| Formula | Method | Remark | Reaction energy (electronic) [eV] | ΔG at 200 °C with each gas at 1 bar [eV] | ΔG at 300 °C with each gas at 1 bar [eV] | ΔG at 400 °C with each gas at 1 bar [eV] |
|---|---|---|---|---|---|---|
| deposition of TiSi2(s) from TiF4(g) and 4 SiH2Cl2(g), releasing 2 SiF2(g) and 8 HCl(g) | rev-vdW-DF2 | this method missed its lab check, putting depositions too far uphill | 7.79 | 4.49 | 3.85 | 3.21 |